Calculated properties

DFT-PBEsol predicts that ordered ZnSi0.5Ge0.5P1.5Sb0.5 (No. 1) has a bulk modulus of 77 GPa. DFT (LDA) gives Mg2CrCo3S8 (R-3m) (remark: not the ground state) a calculated widest gap near the Fermi level of 0.239 eV and a calculated gap between filled and empty levels of 0.239 eV. r2SCAN+SOC predicts that the (010) surface of BaPt2InSn (P21/m) (9.3 Å film) has a work function of 3.6 eV. OFR2 gives IrPtTe6 (R-3) a density of states within about 0.2 eV of the Fermi level of 0.403 states/eV per atom. r2SCAN+rVV10 predicts that the (010) surface of Ni2Zr3Ge4 (C2/m) (8.0 Å film) has a work function of 4.4 eV. DFT-PBEsol gives the neutral Cu_{i} defect in TiGaF6 (No. 148) (32-atom cell) a density of states within about 0.4 eV of the Fermi level of 0.313 states/eV per atom, a spin polarisation near the Fermi level of 95.34 %, a net spin moment of the cell of 3 μB and a largest spin moment on one atom of 0.687 μB. MS-PBEl predicts that the (110) face of Ni2GaSi (No. 123) (7.9 Å film) has a density of states within about 0.2 eV of the Fermi level of 0.488 states/eV per atom. AM05 gives the (10-10) face of MgLaAu2Zn2 (No. 164) (15.5 Å film) a work function of 3.7 eV.